{"formula": "BaSrTi2O6", "sg": "I4mm", "case": "neutral Sr vacancy, Sr-rich", "xc": "r2SCAN", "defect formation energy (no ionic relaxation) [eV]": 10.30, "change in total magnetic moment [μ_B]": 0.0}
{"formula": "defect chalcopyrite ZnGa2Se4", "sg": "I-4", "case": "neutral Zn vacancy, Zn-rich", "xc": "r2SCAN", "defect formation energy (no ionic relaxation) [eV]": 3.74, "change in total magnetic moment [μ_B]": 2}
{"formula": "Sc2GaN", "sg": "R-3m", "case": "neutral Ga vacancy, Ga-rich", "xc": "r2SCAN", "defect formation energy (no ionic relaxation) [eV]": 1.99}
{"formula": "La2O2(O2)", "sg": "C2/m", "case": "neutral O vacancy, site 4i at 0.43 0 0.57, O-rich", "xc": "r2SCAN", "defect formation energy (no ionic relaxation) [eV]": 1.27, "change in total magnetic moment [μ_B]": 0.0}
{"formula": "GeS2", "sg": "P42/nmc", "case": "neutral S vacancy, S-rich", "xc": "r2SCAN+rVV10", "defect formation energy (no ionic relaxation) [eV]": 2.13, "change in total magnetic moment [μ_B]": 0.0}
{"formula": "Ca3Al3SbSi2O14", "sg": "P321", "case": "neutral Al vacancy, Al-rich", "xc": "r2SCAN", "defect formation energy (no ionic relaxation) [eV]": 14.10, "change in total magnetic moment [μ_B]": 1}
{"formula": "ordered MgSe0.8S0.2", "sg": "Immm", "case": "neutral Mg vacancy, site 2a at 0 0 0, Mg-rich", "xc": "r2SCAN", "defect formation energy (no ionic relaxation) [eV]": 5.27, "change in total magnetic moment [μ_B]": 0.0}
{"formula": "Ca2V2O7", "sg": "C2/m", "case": "neutral vanadium vacancy, V-rich", "xc": "r2SCAN", "defect formation energy (no ionic relaxation) [eV]": 17.43, "change in total magnetic moment [μ_B]": 1}
{"formula": "Sc3Ni20B6", "sg": "Fm-3m", "case": "neutral B vacancy, B-rich", "xc": "r2SCAN", "defect formation energy (no ionic relaxation) [eV]": 2.28, "change in total magnetic moment [μ_B]": 0.0}
{"formula": "Ta3Ni2Si", "sg": "Fd-3m", "case": "neutral Si vacancy, Si-rich", "xc": "r2SCAN", "defect formation energy (no ionic relaxation) [eV]": 4.23, "change in total magnetic moment [μ_B]": 0.0}
{"formula": "ZrSiS", "sg": "P4/nmm", "case": "neutral S vacancy, S-rich", "xc": "r2SCAN", "defect formation energy (no ionic relaxation) [eV]": 3.92, "change in total magnetic moment [μ_B]": 0.0}
{"formula": "Sr2Cu3O5", "sg": "Cmmm", "case": "neutral Cu vacancy, site 2c at 0.5 0 0.5, Cu-rich", "xc": "r2SCAN", "defect formation energy (no ionic relaxation) [eV]": 2.98, "change in total magnetic moment [μ_B]": 0.9}
{"formula": "NiAs-type BaO", "case": "neutral O vacancy, O-rich", "xc": "r2SCAN", "defect formation energy (no ionic relaxation) [eV]": 6.34, "change in total magnetic moment [μ_B]": 0.0}
{"formula": "VCoSi", "sg": "Pnma", "case": "neutral Co vacancy, Co-rich", "xc": "r2SCAN", "defect formation energy (no ionic relaxation) [eV]": 2.32, "change in total magnetic moment [μ_B]": 1}
{"formula": "TiNbN2", "sg": "P4/mmm", "case": "neutral N vacancy, site 1b at 0 0 0.5, N-rich", "xc": "r2SCAN", "defect formation energy (no ionic relaxation) [eV]": 2.05, "change in total magnetic moment [μ_B]": 0.0}
{"formula": "Zn2Sn2As3P", "sg": "C2", "case": "neutral As vacancy, site 4c at 0.25 0.74 0.78, As-rich", "xc": "r2SCAN+rVV10", "defect formation energy (no ionic relaxation) [eV]": 2.77}
{"formula": "Sc2SiSe", "sg": "Cmcm", "case": "neutral Si vacancy, Si-rich", "xc": "r2SCAN", "defect formation energy (no ionic relaxation) [eV]": 2.78, "change in total magnetic moment [μ_B]": 0.0}
{"formula": "ScNiP", "sg": "Pnma", "case": "neutral Ni vacancy, Ni-rich", "xc": "r2SCAN", "defect formation energy (no ionic relaxation) [eV]": 1.19, "change in total magnetic moment [μ_B]": 0.0}
{"formula": "ordered TiGe0.5Si1.5", "sg": "C2221", "case": "neutral Ge vacancy, Ge-rich", "xc": "r2SCAN", "remark": "ends as Si on Ge's site beside a vacancy of Si", "defect formation energy (no ionic relaxation) [eV]": 2.29, "change in total magnetic moment [μ_B]": 0.0}
{"formula": "AgIn3P2Se2", "sg": "P-4m2", "case": "neutral Ag vacancy, Ag-rich", "xc": "r2SCAN+rVV10", "defect formation energy (no ionic relaxation) [eV]": 0.92}
{"formula": "Mn3GaC", "sg": "Pm-3m", "case": "neutral Mn vacancy, Mn-rich", "xc": "r2SCAN", "defect formation energy (no ionic relaxation) [eV]": 1.56, "change in total magnetic moment [μ_B]": 4.1}
{"formula": "Rh7B3", "sg": "P63mc", "case": "neutral Rh vacancy, site 6c at 0.46 0.54 0.51, Rh-rich", "xc": "r2SCAN", "defect formation energy (no ionic relaxation) [eV]": 1.49, "change in total magnetic moment [μ_B]": 0.0}
{"formula": "MnGaGe", "sg": "P4/nmm", "case": "neutral Ga vacancy, Ga-rich", "xc": "r2SCAN", "defect formation energy (no ionic relaxation) [eV]": 1.18, "change in total magnetic moment [μ_B]": 0.0}
{"formula": "LaSc5Zn4", "sg": "P4/mmm", "case": "neutral La vacancy, La-rich", "xc": "r2SCAN", "defect formation energy (no ionic relaxation) [eV]": 1.79, "change in total magnetic moment [μ_B]": 0.0}